Calculated properties

We ran r2SCAN+D3(BJ) on an I-for-Se substitution (I$_\text{Se}$) (next to 3 Sn) in trigonal Se$_{8}$Sn$_{3}$Zr (P-3m1, no. 164) (I doping level: 6.25%) and found that its lattice constant a is 7.709 Å, its lattice constant c is 6.329 Å, its mean distance from the doped site to its 3 nearest neighbours is 3.048 Å and its change in volume per atom is 3.530 %.